Calculated properties

## CdTe in F-43m, No. 216, isotropic in-plane tensile strain, (110) orientation, out-of-plane lattice spacing optimized
DFT-r2SCAN results
Cd-Te bond length (most elongated bond) under a biaxial strain of 0%: 2.838 Å
Cd-Te bond length (most elongated bond) under a biaxial strain of 0.8%: 2.850 Å
Cd-Te bond length (most elongated bond) under a biaxial strain of 2%: 2.868 Å
Cd-Te bond length (most elongated bond) under a biaxial strain of 4%: 2.905 Å
Cd-Te bond length (most elongated bond) under a biaxial strain of 6%: 2.948 Å
Cd-Te bond length (most elongated bond) under a biaxial strain of 8%: 2.997 Å

## a-InGaZnO (In:Ga:Zn = 3:1:1), O atom (bonded to 3 In at 2.08 to 2.18 Å), undefected host, quenched structure no. 7
LAK on r2SCAN geometries results
remark: such values missed their lab check; a learned potential made the glass
C_Q (e²qQ/h) of ¹⁷O: 4.43 MHz

## gaseous BBr3(NHMe2), name: tribromo(dimethylamine)boron
G0W0@ωB97X-D3(BJ)//ωB97X-D3(BJ) results
remark: not checked against measurements
IE of occupied level 14, numbered from the top with degenerate levels merged: 23.0 eV
IE of occupied level 15, numbered from the top with degenerate levels merged: 23.3 eV
IE of occupied level 16, numbered from the top with degenerate levels merged: 23.6 eV
IE of occupied level 17, numbered from the top with degenerate levels merged: 23.9 eV
IE of occupied level 18, numbered from the top with degenerate levels merged: 24.3 eV
IE of occupied level 19, numbered from the top with degenerate levels merged: 30.9 eV

## clean MgO(100) surface, Al atom (bonded to 3 C, and to O of the surface) of intact adsorbed AlEt3, coverage = 0.71/nm2
HSE06 ΔSCF on r2SCAN+rVV10 geometries results
remark: its lab check passed, but had no case like this; its calibration, in a metal, may not carry over
Al 2p3/2 binding energy (referenced to the vacuum level of the adsorbate-free surface, calibrated to one measured line): 76.50 eV

## a-InGaZnO (In:Ga:Zn = 2:3:1), Zn atom (bonded to 4 O; 3.24 Å from the defect) at an O vacancy (charge +2; the missing O was bonded to 2 Ga and 1 Zn; nearest metals Zn at 2.2 Å, In at 2.5 Å, Ga at 2.7 Å, Ga at 3.0 Å and Zn at 3.2 Å)
DFT-r2SCAN results
remark: not checked against measurements; a learned potential made the glass; without the cell's charged background, about 0.2 eV higher per unit of positive charge; with the core hole its sign may differ
Zn 1s XPS binding energy shift (initial-state approximation) referenced to the mean of all Zn sites in the defect-free film: -0.14 eV
initial-state Zn 1s core-level binding energy shift relative to the same atom in the defect-free structure: -0.12 eV

## uncovered (111) face of copper, intact adsorbed CCl4, coverage = 1.14/nm2
r2SCAN on r2SCAN+rVV10 geometries results
remark: at best metastable, as a reacted form is lower
adsorbate-modified work function: 4.12 eV

## NH2/H-terminated GaN(10-10) (one NH2 on each surface Ga, one H on each surface N), band of the scissor of NH2 bonded to Ga and Hf (mixed with the scissor of NH2 bonded to Ga; one mode per cell) at the reacting site after the step N-H* + HfCl4 → N-HfCl3* + HCl, in-plane cell area of 1.0 nm²
DFT-PBEsol results
remark: the product may have lower forms
ν̃_harm: 1474 cm^-1

## a free-standing (011) film of 4 cation layers cut from polar orthorhombic (Pca21) ZrO2, polar axis c, with 3 H2O taken up on each face and 1 × (H⁺ taken off on the positive face and H⁺ added on the negative face) per 38 Å² cell
r2SCAN+rVV10 results
remark: not checked against measurements
average metal–oxygen bond distance for O bonded to 2 cations at the positively poled surface: 2.01 Å
⟨q_Bader⟩ of O_2c at the positive polar surface: -1.28 e

## a-InGaZnO (In:Ga:Zn = 4:1:1), In atom (bonded to 5 O at 2.02 to 2.23 Å), undefected host, quenched structure no. 6
LAK on r2SCAN geometries results
remark: such values missed their lab check, which had only other elements; a learned potential made the glass; the sign means little, as η is near 1
C_Q (e²qQ/h) of ¹¹⁵In: -163 MHz

## gas-phase reaction Al(CH3CH(CH3)O)(CH3)2 + Si(NH2)(OSiH3)3 → Al(CH3CH(CH3)O)(CH3)(NH2) + Si(CH3)(OSiH3)3, second reactant: a molecular model of an amino group on oxide; surface modeled: silicon oxynitride
ωB97X-D3(BJ) results
change in entropy from reactants to products at 298 K and 1 bar: -41.1 J/(mol K)
ΔZPE of reaction: 4.3 kJ/mol

## N2O adsorbed on Ir(111) precovered with 1.9 hfac per nm², 1.61 nm² cell, hfac: hexafluoroacetylacetonate
r2SCAN+rVV10//rev-vdW-DF2 results
remark: the same calculation in rev-vdW-DF2 missed its lab check on clean surfaces; the clean surface's cell may differ in width
ΔE_ads relative to the clean surface (positive = weaker adsorption): 0.01 eV

## N on O's site near the interface of SiO2 on the polar faces of GaN, 1.2 Å into the amorphous SiO2 from interface 2, the N face, (000-1), of GaN against SiO2, at a site bonded to 2 Si
TASK results
remark: one site in one model; a metastable level in HSE06; includes a wider rearrangement of the stack; not converged with the cell's size; the same calculation in HSE06 missed its lab check
+1/0 trap level above the GaN valence band edge: 1.82 eV

## NbN in P-6m2, No. 187, silver diffusion via vacancies, substituting for Nb, as a complex with a vacant Nb site
optB86b-vdW on r2SCAN geometries results
remark: the same calculation in r2SCAN missed its lab check
extrinsic diffusion activation energy (fixed vacancy concentration): 2.12 eV

## gaseous NbCl5(thf)⁻, doublet, anion of: pentachloro(tetrahydrofuran)niobium
ωB97X-D3(BJ) results
highest Hirshfeld-partitioned spin population at a single Cl center: 0.07
Hirshfeld spin population on the tetrahydrofuran ligand: 0.02

## pristine Cu2O(111), ordered monolayer of the carboxylic acid C7HF5O2 (R-COOH → RCOO* + H*, R = pentafluorophenyl, H* on a surface anion), areal density 3.23 nm⁻², 2-molecule supercell
rev-vdW-DF2 results
remark: this kind of calculation missed its lab check; such changes were mostly too negative; a non-stoichiometric surface may be more stable; includes a rearrangement of the surface
vacuum level shift ΔE_vac on coating, excluding band bending: 0.68 eV

## amorphous InGaZnO4 with a surface OH density of 6.9 nm⁻², C atom (in C8H19N2Ta; bonded to N and 3 C) of the adsorbed product of the step O-H* + O-Ta(NtBu)(NEt2)2* → (O)2Ta(NtBu)(NEt2)* + HNEt2 (earlier: Ta(NtBu)(NEt2)3 binds at O-H and loses NEt2 as HNEt2), coverage = 0.86/nm2
PBEsol ΔSCF on r2SCAN+rVV10 geometries results
remark: not checked against measurements; one small patch, and a learned potential made the glass; the surface is metastable, as it has a lower form; the product may have lower forms
core-level C 1s binding-energy shift (relative to C bonded to N and 3 C in gaseous Ta(NtBu)(NEt2)3): -0.80 eV

## activated complex for phosphorus diffusion into the silicon-terminated (021) face of ZrSi2, axes c < a < b, 1.6 P atoms/nm², between its most stable site on the surface and that up to 2.58 Å deep
rev-vdW-DF2 results
remark: the saddle leads to a state with a displaced host atom
Δz of P from the topmost clean-surface atoms (positive outward): -2.56 Å
P–Si NN distance: 2.22 Å
P–Zr NN distance: 2.50 Å
Bader charge on P: -1.42 e

## monoclinic HfO2 in P21/c, vacancy of Hf next to a vacancy of O, on the O site with 3 Hf neighbours at a mean 2.08 Å, net spin 1 μB at charge -1 and 0 μB at charge -2
DFT-HSE06 results
remark: one charge is never the lowest (negative U); such energies were too low in their lab check
vertical emission energy for recombination of a conduction band electron with the defect in charge state -1: 2.58 eV
E_abs for electron photoemission to the conduction band from q = -2 (vertical): 5.49 eV

## 4H-SiC in P6_3mc, No. 186, interstitial oxygen atom complexed with an aluminum-for-silicon substitution, 4H polytype, charge 0, Cs symmetry, local vibrational mode: the 2nd highest of 2, mostly of atoms other than the defect's O
DFT-r2SCAN results
remark: may lie within the host's longitudinal optical band
fraction of the mode's kinetic energy on a C atom 1.38 Å from the defect's O atom: 0.76
modal KE fraction (nearby Si, higher value of 2): 0.10
fractional contribution of a nearby silicon atom to the kinetic energy of the mode (lesser of 2 such contributions): 0.10

## 4H-SiC (space group P6₃mc) in which Tl replaces 2.78% of the Si atoms (1.3×10²¹ cm⁻³), neutral dopants repeated periodically, hexagonal (h) site with 4 C neighbors, r2SCAN lattice constants of the undoped host, site symmetry 3m
DFT-r2SCAN results
remark: not checked against measurements; another form is close in energy, and other methods may prefer it
mean normal strain (ε_xx + ε_yy + ε_zz)/3 on freeing the cell: 0.551 %
stress-free strain along c: 0.689 %
strain ⊥ c expected on cell optimisation: 0.482 %
dopant lattice expansion coefficient β = (Δa/a)/N: 4.10 Å^3
computed change in E_g due only to the lattice strain from the dopants: -0.009 eV

## MoOCl4/Si-terminated Mo3Si(110) with an I precoverage of 5.2 nm⁻², in-plane cell area 1.35 nm²
r2SCAN+rVV10//rev-vdW-DF2 results
remark: the same calculation in rev-vdW-DF2 missed its lab check on clean surfaces; it binds differently on the clean surface
ΔE_ads relative to the clean surface (positive = weaker adsorption): 1.00 eV

## Mo(NH3)P(PF3)2 on Mo/N-terminated β-Mo2N(001)
rev-vdW-DF2 results
internal Mo-N bond length of the adsorbate: 2.28 Å

## amorphous Ga-Zn oxide (Ga:Zn = 1:5), Ga atom (bonded to 4 O; 3.85 Å from the defect) at interstitial H (charge +1; as a hydroxyl; nearest metals Zn at 2.4 Å, Zn at 2.4 Å, Zn at 2.5 Å, Zn at 2.5 Å and Zn at 2.7 Å)
LAK on r2SCAN geometries results
remark: such values missed their lab check; a learned potential made the glass; the sign means little, as η is near 1
⁷¹Ga quadrupolar coupling constant C_Q: -12.3 MHz

## a regular Si-O bond near the interface of SiO2 on the polar faces of Al0.25Ga0.75N, 1.4 Å into the amorphous SiO2 from interface 2, the N face, (000-1), of Al0.25Ga0.75N against SiO2, total charge 0, reaction: Si-O + H2 → Si-H + H-O
HISS results
remark: one path at one site in one model; the bonds that change differ from those named; the reactants have a lower arrangement; the products have a lower arrangement; not checked against measurements
reaction energy (negative = exothermic): 1.65 eV

## reaction Al(C2H5)3* → Al(C2H5)2* + C2H5* on Al-terminated γ-TiAl(110) precovered with 8.8 CH3 per nm², in-plane cell area 1.37 nm²
RPBE//rev-vdW-DF2 results
remark: the layer has a lower arrangement that the search missed; the surface itself rearranges; the search may have missed a lower arrangement of the layer; may include a further rebuilding of the surface; the layer is metastable
transition-state energy relative to the gas-phase reactant: 3.59 eV

## atomic H adsorbed on Ni-terminated δ-Ni2Si(100) (axes b < a < c) precovered with 22.9 Ni per nm², 1.05 nm² cell
RPBE//rev-vdW-DF2 results
remark: the same calculation in rev-vdW-DF2 missed its lab check on clean surfaces
formation energy w.r.t. H2 gas: -0.32 eV
ΔE_ads relative to the clean surface (positive = weaker adsorption): -0.14 eV

## orthorhombic Pmc2₁ MgZnO2 with H at 1.3×10²¹ cm⁻³ on 3.12% of O sites, ordered alloy, periodic array of neutral dopants, site beside 2 Mg and 2 Zn, at the undoped r2SCAN lattice, site symmetry m, no spin-orbit coupling
HSE06 on r2SCAN geometries results
remark: this method missed its lab check; another form is close in energy, and other methods may prefer it
Burstein–Moss shift of the undoped host at the same electron concentration in the rigid-band approximation: 1.117 eV
optical effective mass of the undoped host in the rigid-band approximation at the same electron concentration: 0.488 m₀
unscreened plasma energy of the undoped host in the rigid-band approximation at the same electron concentration: 1.93 eV

## cubic Y2O3 in Ia-3, No. 206, silicon-for-yttrium substitution, charge 0, spin 1/2, on the Y site with 6 O at a mean 2.28 Å, about C1 symmetry, nucleus: O with 4 Y at 2.23 to 2.30 Å, 4.26 Å from the atom with the most spin, mean of 2 alike
DFT-HSE06 results
remark: this charge is never the stable one
smallest-magnitude principal value of the ¹⁷O hyperfine tensor: -14.0 MHz
¹⁷O HFC principal value A_ii (second largest in magnitude): -14.6 MHz
largest-magnitude principal value of the ¹⁷O hyperfine tensor: -24.3 MHz
core-polarisation term of the isotropic ¹⁷O HFCC: 2.03 MHz

## Ta2N in P-31m, interstitial B, most stable site, B taken from α-rhombohedral B
RPBE on rescaled r2SCAN geometries results
remark: not checked against measurements; the lowest interstitial has a host atom off its site, which may take a high barrier to reach; in the undisturbed crystal it would dissolve less, bind to vacancies more strongly and perhaps move faster
energy of solution ΔE_sol (ZPE not included): 0.17 eV

## an O vacancy near the interface of Al2O3 on In-terminated InP(001), 3.3 Å into the amorphous Al2O3 from interface 2, the lower cation-terminated (001) face of InP against Al2O3, at a site bonded to 3 Al
TASK results
remark: one site in one model; a nearby site is lower; a lower state of another sort isn't counted; includes a wider rearrangement of the stack; a lower structure may be missing; the same calculation in HSE06 missed its lab check
+2/0 trap level above the InP valence band edge: 1.76 eV

## α-Al2O3, interstitial platinum atom, overall spin moment 0 μB when the defect charge is +2, 1 μB when it is +1
HISS results
remark: such values missed their lab check
emission linewidth at 0 K for electron capture by the +2 charge state: 0.59 eV
emission FWHM at 0 K for hole capture in charge state +1: 0.62 eV

## cubic ZnS, diffusion of the Ga_Zn-Vac_Zn complex, path: the lowest for long-range travel, charge -1
DFT-r2SCAN results
remark: not checked against measurements
energy barrier to migration with the cell volume changed hydrostatically by -1.5%: 1.586 eV
energy barrier to migration with the cell volume changed hydrostatically by +1.5%: 1.651 eV
activation energy for migration in the most favorable orientation, (001) biaxial strain of -2%: 1.389 eV
activation energy for migration in the most favorable orientation, (001) biaxial strain of +2%: 1.533 eV
diffusion barrier for the most favourable orientation under uniaxial [110] loading, strain -1%: 1.545 eV
diffusion barrier for the most favourable orientation under uniaxial [110] loading, strain +1%: 1.605 eV